First-principles data

crystal & space group & system & theory & d_min(Ca–As), q = 0 [Å] & displacement of Ca from the lattice site in charge state 0 [Å] & d_min(Ca–As), q = -1 [Å] & displacement of Ca from the lattice site in charge state -1 [Å] \\
\hline
cubic Ga7AlAs8 & F-43m & calcium at the gallium position (Ca_Ga), an ordered alloy, on the 24g site with 4 As neighbours at a mean 2.46 Å & r²SCAN & 2.73 & 0.58 & 2.71 & 0.08 \\